Computed values

HSE06 run on Mg4La2PtPd (Amm2), (010) surface, 6.4 Å film (remark: doubtful: it includes the strain energy of another functional's geometry) finished: surface energy = 1.0 J/m2
r2SCAN+D4 run on orthorhombic Al2BaS2Se2 (Cccm), point defect As_{S}, site fraction 1/8 finished: substitution energy = 3.1 eV
PBEsol run on monoclinic Cd4HgMgTe6 (Cm) finished: calculated widest gap near the Fermi level = 0.559 eV, calculated gap between filled and empty levels = 0.559 eV
r2SCAN run on orthorhombic AlOSc3 (Pmmm) finished: elastic Debye temperature = 480.5 K
r2SCAN run on orthorhombic Al10CuMo4Ni (Pmmm), neutral point defect V_{Al} (next to 8 Al and 4 Mo), 32-site supercell finished: density of states within about 0.4 eV of the Fermi level = 0.490 states/eV per atom, spin polarisation near the Fermi level = -38.44 %, net spin moment of the cell = 3.599 μB, largest spin moment on one atom = 0.892 μB
r2SCAN run on trigonal C3Hf2V(10-10) slab (P-3m1), 8.2 Å thick film finished: mean distance to the nearest neighbour = 2.004 Å, distance between the film's outermost nuclei = 7.316 Å, shortest distance between two atoms = 1.621 Å
PBEsol run on rhombohedral CoCu5Sn6 (R-3), point defect Mn_{Cu} (site 1 of 3), site fraction 1/20 (remark: doubtful) finished: spin polarisation near the Fermi level = -0.51 %, net spin moment of the cell = 2.596 μB
rMS-RPBEl run on TiCoGa2, (001) film, about 9 Å thick (on the ordered crystal's own axes) finished: density of states within about 0.2 eV of the Fermi level = 0.428 states/eV per atom
MVS run on WSnS3Te (Imm2), (110) surface, 10.5 Å film finished: work function = 5.2 eV
SOGGA run on K2MgC2O6 (R-3m) finished: calculated widest gap near the Fermi level = 4.001 eV, calculated gap between filled and empty levels = 4.001 eV
HSE06 run on trigonal Al6Au3Co(11-20) slab (P3m1), 4.2 Å thick film (remark: doubtful: it includes the strain energy of another functional's geometry) finished: surface energy = 1.2 J/m2
r2SCAN run on epsilon-FeSi-type nickel monosilicide finished: density of states within about 0.4 eV of the Fermi level = 0.329 states/eV per atom
PBEsol run on Ir2Pt, (010) film, about 12 Å thick finished: lattice constant a = 3.848 Å, lattice constant b = 3.856 Å, mean distance to the nearest neighbour = 2.663 Å, height between the outermost atoms = 9.591 Å
r2SCAN+SOC run on rhombohedral AlCTa2 (R3m), neutral point defect V_{C}, 28 atoms per supercell, pure elements as reference (remark: doubtful: it includes the strain energy of another functional's geometry) finished: defect formation energy = 2.3 eV
r2SCAN+SOC run on tetragonal LaNRhSi (P4/nmm) finished: volume = 16 Å³/atom
r2SCAN run on TiIr2Ga (I4/mmm), (100) surface, 8.1 Å film finished: surface energy = 2.6 J/m2
r2SCAN+D3(BJ)-ATM run on orthorhombic Ag11CuSbSn3 (Pmm2), neutral point defect Sb_{Sn} (next to 11 Ag and 1 Cu), 32-site supercell finished: density of states within about 0.4 eV of the Fermi level = 0.244 states/eV per atom
PBEsol run on tetragonal Ni4Rh(0 0 1) slab (I4/mmm), 8.7 Å thick film finished: surface energy = 2.6 J/m2
LAK run on monoclinic RhS2Sb3Se6 (C2/m) finished: density of states within about 0.4 eV of the Fermi level = 0.362 states/eV per atom
r2SCAN run on ZnSe (R3m), Al substituting for Zn (site 1 of 3), 1 in 12 finished: substitution energy = 1.4 eV
r2SCAN+rVV10 run on orthorhombic copper germanate, point defect Ru_{Ge}, x_Ru = 25% (remark: not the ground state) finished: lattice constant b = 2.955 Å, lattice constant c = 4.827 Å, mean distance from the doped site to its 4 nearest neighbours = 1.878 Å, change in volume per atom = 0.177 %
PBEsol run on orthorhombic Hf3O8Si (Immm) finished: energy of formation = -3.3 eV/atom
PET-MAD-S 1.6 (machine-learned potential) run on 9R lithium metal(0001) slab, 7.4 Å thick film finished: surface energy = 0.5 J/m2
AM05 run on G-phase Al16Co7Ti6 (remark: doubtful: it includes the strain energy of another functional's geometry) finished: energy of formation = -0.5 eV/atom